{"compound": "bare β-Si3N4(10-10)", "system": "recoil ejection of N from the surface, 1.32 nm² slab at 0 K, outermost N launched along the outward normal, 2 bonds to substrate Si", "method": "r2SCAN", "mean length of its N-Si bonds to the surface (before the kick) [Å]": 1.62, "initial Bader charge of the N recoil atom [e]": -2.16, "average net atomic charge (Bader) per Si atom bonded to it before the recoil is applied [e]": 3.04}